Calculated properties

compound & method & remark & result \\
\hline
monoclinic Ta$_2$Se$_3$ (10$\bar{1}$) grown on rhombohedral NaTlO$_2$ (10$\bar{1}$4) & r2SCAN+rVV10 & this method failed a lab check: work of separation & work of separation 0.978 J/m² \\
cubic Ge (111) grown on fluorite ThO$_2$ (111) & r2SCAN+rVV10 & - & work of separation 0.639 J/m²; shortest distance across 3.38 Å; interface dipole 0.00617 eV \\